With r²SCAN+rVV10, we obtain for the etch step (*Si)GeBr3 → *SiBr + GeBr2(g) (GeBr2 leaving) on Si(111), with one H on each top Si atom (1.15 nm² cell) a r(Si-Br) at the TS, bond formed of 2.78 Å, a r(Ge-Br) at the TS, bond broken of 2.49 Å, a r(Ge-Si) at the TS, bond broken of 2.69 Å and a lower bound on the imaginary frequency of the first-order saddle point of 107 cm^-1.